Computed values

HfSrSb6 (P4/mmm) / PET-OMat-S (machine-learned potential) / elastic constant C11 66.94 GPa / elastic constant C12 54.67 GPa / elastic constant C13 45.25 GPa / elastic constant C33 70.56 GPa / elastic constant C44 12.90 GPa / highest zone-centre vibration of the computed cell 114.6 cm⁻¹
AlYO3 (R-3c) / GGA-PBE (remark: doubtful: the cell is unstable against strain in DFT) / elastic constant C11 96.99 GPa / elastic constant C12 416.7 GPa / elastic constant C13 84.04 GPa / elastic constant C33 346.9 GPa / elastic constant C44 110.0 GPa
ScNbO4 (I41/a) / MACE-MPA-0 (machine-learned potential) / elastic constant C11 302.2 GPa / elastic constant C12 134.6 GPa / elastic constant C13 63.13 GPa / elastic constant C33 184.9 GPa / elastic constant C44 -4.27 GPa / highest zone-centre vibration of the computed cell 757.8 cm⁻¹
PbSiN2 (P3m1) / PBE+D3(BJ) (remark: doubtful: the cell is unstable against strain in DFT) / elastic constant C11 260.7 GPa / elastic constant C12 82.19 GPa / elastic constant C13 4.32 GPa / elastic constant C33 60.93 GPa / elastic constant C44 -9.33 GPa
AlCuCoMn (P4mm) / GGA-PBE (remark: not the ground state) / elastic constant C11 188.3 GPa / elastic constant C12 116.6 GPa / elastic constant C13 122.0 GPa / elastic constant C33 175.4 GPa / elastic constant C44 104.8 GPa / Poisson's ratio (Hill average) 0.300
In4AsP2Sb (I-42m) / GFN1-xTB (tight binding) / elastic constant C11 74.69 GPa / elastic constant C12 52.60 GPa / elastic constant C13 51.51 GPa / elastic constant C33 72.70 GPa / elastic constant C44 0.22 GPa / highest zone-centre vibration of the computed cell 321.6 cm⁻¹
β-Sn3N4 (P6_3/m) / PET-OMAD-S (machine-learned potential) / elastic constant C11 152.2 GPa / elastic constant C12 108.5 GPa / elastic constant C13 68.73 GPa / elastic constant C33 238.1 GPa / elastic constant C44 -14.97 GPa
TiGeSi2C2Sn2 (P3m1) / SevenNet-l3i5 (machine-learned potential) / elastic constant C11 111.4 GPa / elastic constant C12 60.43 GPa / elastic constant C13 65.09 GPa / elastic constant C33 178.0 GPa / elastic constant C44 -1.19 GPa / highest zone-centre vibration of the computed cell 892.0 cm⁻¹